When NiCp(NO) adsorbed on Ni/Si-terminated NiSi(111) precovered with 5.2 CH3 per nm² (1.16 nm² surface supercell) is calculated with rev-vdW-DF2 (remark: the layer rearranges into a higher form than its reference, and a lower one may exist; an adsorbed state may be short-lived), the shortest bond from adsorbate Ni to surface Si is 2.34 Å, the shortest bond from adsorbate N to surface Si is 1.83 Å, the shortest bond from adsorbate N to surface Ni is 2.12 Å, the shortest bond from adsorbate O to surface Si is 1.77 Å, the longest Ni-C bond length within the adsorbate is 2.24 Å and the longest C-C bond length within the adsorbate is 1.44 Å.